the reaction RuO(dmpd)* → RuO* + dmpd* on Ru(10-11), dmpd: 2,4-dimethylpentadienyl; optB88-vdW//rev-vdW-DF2 (remark: the same calculation in rev-vdW-DF2 missed its lab check); activation barrier relative to the adsorbed reactant 0.55 eV
dissociation of adsorbed CH3C(CH)(CH3)NH2 into adsorbed CH3C(C)(CH3)NH2 and H on Mo(110); RPBE//rev-vdW-DF2; activation barrier relative to the adsorbed reactant 0.40 eV